Calculated properties

At the LDA level, hexagonal wurtzite GaN containing scandium on 25% of cation sites, arranged as whole columns along [0001] (zero stress, Ga36Sc12N48 supercell, lowest-energy unconstrained polarization switching path found for 48 formula units) (remark: not checked against measurements) shows a polarisation switching barrier of 97.9 meV per formula unit.
At the r2SCAN level, wurtzite Al0.75Sc0.25N with Y on 8.33% of the cation sites ((0001) film at +2% biaxial strain, one quasi-random Al32Sc12Y4N48 cell, lowest unconstrained path found for polarization reversal in 48 formula units) (remark: not checked against measurements) shows a polarisation switching barrier of 52.3 meV per formula unit.
At the r2SCAN level, the polar Pca2₁ phase of Hf0.5Zr0.5O2 with 6.25 cat.% Ti ((111) epitaxial film, biaxial strain of -1%, alloy modelled by one Hf15Zr15Ti2O64 SQS, spatially uniform switching by oxygen transit through the metal planes, via Pbcm) (remark: not checked against measurements) shows a polarisation switching barrier of 141.4 meV per formula unit, a reaction energy of polarization switching, E_final − E_initial, without dopant rearrangement of -1.0 meV per formula unit and a P_sp (half the switching charge along c) of 68.7 μC/cm².
According to r2SCAN+rVV10, the polar Pca2₁ phase of ZrO2 with 3.12 cat.% Sr and compensating vacancies on 1.56% of O sites (zero external stress, single Zr31SrO63 SQS cell, concerted ferroelectric switching by O migration across the cation layers via Pbcm) (remark: not checked against measurements) has a polarisation switching barrier of 128.0 meV per formula unit, a reaction energy of polarization switching, E_final − E_initial, without dopant rearrangement of -0.1 meV per formula unit and a P_sp (half the switching charge along c) of 64.5 μC/cm².
According to HSE06 on r2SCAN+rVV10 geometries, polar orthorhombic (Pca21) Hf0.5Zr0.5O2 with Be on 6.25% of the cation sites and compensating vacancies on 3.12% of the O sites (stress-free, one quasi-random Hf15Zr15Be2O62 cell, uniform polarization reversal with oxygen crossing the cation planes, through Pbcm) (remark: not checked against measurements) has a polarisation switching barrier of 203.2 meV per formula unit.
At the r2SCAN level, polar orthorhombic (Pca21) HfO2 with Ce on 6.25% of the cation sites ((001) film at -2% biaxial strain, one quasi-random Hf30Ce2O64 cell, uniform polarization reversal through the tetragonal structure) (remark: not checked against measurements) shows a polarisation switching barrier of 75.8 meV per formula unit, a reaction energy of polarization switching, E_final − E_initial, without dopant rearrangement of 3.3 meV per formula unit and a P_sp (half the switching charge along c) of 55.8 μC/cm².
According to r2SCAN, the polar Pca2₁ phase of ZrO2 with 3.12 cat.% Ca and compensating vacancies on 1.56% of O sites ((001) film, 0% biaxial strain, Zr31CaO63 SQS cell, homogeneous polarization switching with polar and spacer layers interchanged) (remark: not checked against measurements) has a polarisation switching barrier of 40.2 meV per formula unit, a reaction energy of polarization switching, E_final − E_initial, without dopant rearrangement of 17.3 meV per formula unit and a P_sp (half the switching charge along c) of 47.2 μC/cm².
According to PBEsol, Ca-Zr co-doped wurtzite AlN with 8.33% Ca and 8.33% Zr on the cation sites (σ = 0, Al40Ca4Zr4N48 SQS (one configuration), lowest path found for P reversal of 48 f.u., no constraint on the path) (remark: not checked against measurements) has a polarisation switching barrier of 68.3 meV per formula unit.
According to LDA, wurtzite AlN with In on 25% of the cation sites, with the dopants filling adjacent basal planes in turn (stress-free, Al36In12N48 cell, lowest unconstrained path found for polarization reversal in 48 formula units) (remark: not checked against measurements) has a polarisation switching barrier of 96.6 meV per formula unit.
According to PBEsol, Pca2₁ HfO2 with 6.25% Sr on cation sites and compensating vacancies on 3.12% of O sites, dopants filling adjacent cation planes perpendicular to the b axis in turn (polarization flipped uniformly in a stress-free Hf30Sr2O62 cell, polar layers and nonpolar spacers trading roles) (remark: not checked against measurements) has a polarisation switching barrier of 89.6 meV per formula unit, a reaction energy of polarization switching, E_final − E_initial, without dopant rearrangement of 43.6 meV per formula unit and a P_sp (half the switching charge along c) of 44.4 μC/cm².
According to r2SCAN+rVV10, wurtzite AlN with 20.8% B on the cation sublattice (σ = 0, Al38B10N48 SQS (one configuration), lowest path found for P reversal of 48 f.u., no constraint on the path) (remark: not checked against measurements) has a polarisation switching barrier of 87.9 meV per formula unit.
According to HSE06 on r2SCAN+rVV10 geometries, Zn-V co-doped wurtzite AlN with 33.3% Zn and 16.7% V on the cation sites (σ = 0, Al24Zn16V8N48 SQS (one configuration), homogeneous P reversal, wurtzite → h-BN-like → inverted wurtzite) (remark: not checked against measurements) has a polarisation switching barrier of 191.3 meV per formula unit.
At the r2SCAN level, the polar Pca2₁ phase of ZrO2 with 18.8 cat.% Ce (zero external stress, single Zr26Ce6O64 SQS cell, concerted ferroelectric switching by O migration across the cation layers via Pbcm) (remark: not checked against measurements) shows a polarisation switching barrier of 133.0 meV per formula unit, a reaction energy of polarization switching, E_final − E_initial, without dopant rearrangement of 1.1 meV per formula unit and a P_sp (half the switching charge along c) of 75.7 μC/cm².
According to PBEsol, the polar Pca2₁ phase of HfO2 with 3.12 cat.% Mg and compensating vacancies on 1.56% of O sites ((111) film, -1% biaxial strain, Hf31MgO63 SQS cell, homogeneous polarization switching via the tetragonal phase) (remark: not checked against measurements) has a polarisation switching barrier of 64.8 meV per formula unit, a reaction energy of polarization switching, E_final − E_initial, without dopant rearrangement of 10.1 meV per formula unit and a P_sp (half the switching charge along c) of 52.1 μC/cm².
At the HSE06 on r2SCAN+rVV10 geometries level, wurtzite AlN with Sc on 50% of the cation sites, with the dopants filling adjacent basal planes in turn (stress-free, Al24Sc24N48 cell, uniform polarization reversal through the layered hexagonal structure) (remark: not checked against measurements) shows a polarisation switching barrier of 37.1 meV per formula unit.
At the r2SCAN+rVV10 level, polar orthorhombic (Pca21) ZrO2 with Sc on 3.12% of the cation sites and Nb on 3.12% of the cation sites (stress-free, one quasi-random Zr30ScNbO64 cell, uniform polarization reversal with oxygen crossing the cation planes, through Pbcm) (remark: not checked against measurements) shows a polarisation switching barrier of 127.8 meV per formula unit, a reaction energy of polarization switching, E_final − E_initial, without dopant rearrangement of -0.2 meV per formula unit and a P_sp (half the switching charge along c) of 66.8 μC/cm².
According to LDA, wurtzite AlN with 8.33% Gd on the cation sublattice ((0001) film, ε_xx = ε_yy = -3%, single SQS cell (Al44Gd4N48), lowest unconstrained switching pathway found, 48 f.u. switched) (remark: not checked against measurements) has a polarisation switching barrier of 77.7 meV per formula unit.
According to HSE06 on r2SCAN+rVV10 geometries, Y–Sc co-doped polar o-phase ZrO2 (Pca2_1) with Y on 6.25% and Sc on 6.25% of cation sites, compensated by vacancies on 3.12% of O sites (zero external stress, single Zr28Y2Sc2O62 SQS cell, concerted ferroelectric switching by O migration across the cation layers via Pbcm) (remark: not checked against measurements; a more distorted form of the stress-free polar phase is lower) has a polarisation switching barrier of 170.0 meV per formula unit.
According to PBEsol, polar orthorhombic (Pca21) ZrO2 with Ba on 3.12% of the cation sites and compensating vacancies on 1.56% of the O sites ((111) film at +1% biaxial strain, one quasi-random Zr31BaO63 cell, uniform polarization reversal with oxygen crossing the cation planes, through Pbcm) (remark: not checked against measurements) has a polarisation switching barrier of 135.0 meV per formula unit, a reaction energy of polarization switching, E_final − E_initial, without dopant rearrangement of 1.3 meV per formula unit and a P_sp (half the switching charge along c) of 65.2 μC/cm².
At the PBEsol level, wurtzite Al0.67Sc0.33N with 4.17% In on the cation sublattice (σ = 0, Al30Sc16In2N48 SQS (one configuration), homogeneous P reversal, wurtzite → h-BN-like → inverted wurtzite) (remark: not checked against measurements) shows a polarisation switching barrier of 65.5 meV per formula unit, a reaction energy of polarization switching, E_final − E_initial, without dopant rearrangement of 3.0 meV per formula unit and a P_sp (half the switching charge along c) of 108.9 μC/cm².
At the LDA level, the polar Pca2₁ phase of ZrO2 with 3.12 cat.% Sr and compensating vacancies on 1.56% of O sites ((111) film, +3% biaxial strain, Zr31SrO63 SQS cell, homogeneous polarization switching with polar and spacer layers interchanged) (remark: not checked against measurements) shows a polarisation switching barrier of 17.1 meV per formula unit, a reaction energy of polarization switching, E_final − E_initial, without dopant rearrangement of 9.7 meV per formula unit and a P_sp (half the switching charge along c) of 41.9 μC/cm².
At the LDA level, polar orthorhombic (Pca21) Hf0.5Zr0.5O2 with Ga on 3.12% of the cation sites and Ta on 3.12% of the cation sites (stress-free, one quasi-random Hf15Zr15GaTaO64 cell, uniform polarization reversal with oxygen crossing the cation planes, through Pbcm) (remark: not checked against measurements) shows a polarisation switching barrier of 143.3 meV per formula unit, a reaction energy of polarization switching, E_final − E_initial, without dopant rearrangement of -0.5 meV per formula unit and a P_sp (half the switching charge along c) of 68.9 μC/cm².
At the PBEsol level, polar orthorhombic (Pca21) Hf0.5Zr0.5O2 with Ga on 3.12% of the cation sites and F on 1.56% of the anion sites (stress-free, one quasi-random Zr16Hf15GaO63F cell, uniform polarization reversal with oxygen crossing the cation planes, through Pbcm) (remark: not checked against measurements) shows a polarisation switching barrier of 142.5 meV per formula unit, a reaction energy of polarization switching, E_final − E_initial, without dopant rearrangement of -0.7 meV per formula unit and a P_sp (half the switching charge along c) of 68.3 μC/cm².
At the r2SCAN+rVV10 level, polar orthorhombic (Pca21) Hf0.5Zr0.5O2 with Si on 3.12% of the cation sites and uncompensated vacancies on 1.56% of the O sites (stress-free, one quasi-random Zr16Hf15SiO63 cell, uniform polarization reversal through the tetragonal structure) (remark: not checked against measurements) shows a polarisation switching barrier of 39.0 meV per formula unit, a reaction energy of polarization switching, E_final − E_initial, without dopant rearrangement of 13.7 meV per formula unit and a P_sp (half the switching charge along c) of 49.5 μC/cm².